{"formula": "capacitor at V = 0 (film: wurtzite Al0.67Sc0.33N (0001), both electrodes: TaN (111) with Ta termination)", "case": "8 cation planes thick, ordered alloy with zigzag chains of the rarer cation, rock-salt TaN strained to fit the film, abrupt single-domain model, polarized from bottom to top, with one N vacancy in the outermost layer at the bottom interface, one per 55 Å², neutral cell, planes counted from the interface that the polarization points away from", "xc": "r²SCAN+rVV10", "remark": "not checked against measurements; the electrode is strained by up to 5.4%; an electrode reconstructed", "Fermi-level-referenced band shift from the defect at cation plane 1 [eV]": -0.02, "Fermi-level-referenced band shift from the defect at cation plane 2 [eV]": 0.02, "Fermi-level-referenced band shift from the defect at cation plane 3 [eV]": 0.09, "Fermi-level-referenced band shift from the defect at cation plane 4 [eV]": 0.08, "Fermi-level-referenced band shift from the defect at cation plane 5 [eV]": 0.06, "Fermi-level-referenced band shift from the defect at cation plane 6 [eV]": 0.05}